Calculated properties

- o-hafnium oxide (Pca2₁, no. 29), N-for-O substitution next to a N-for-O substitution, charge +1, spin 1/2, on the O site with 3 Hf at a mean 2.10 Å and the O site with 3 Hf at a mean 2.10 Å, about C1 symmetry, nucleus: Hf with 6 O at 2.04 to 2.25 Å and 1 N at 2.35 Å, 3.2 Å from the atom with the most spin: DD-PBE0 on HSE06 geometries (remark: the electron may be partly the host's own) spin-up minus spin-down electron count in the atom's Voronoi cell 0.036 electrons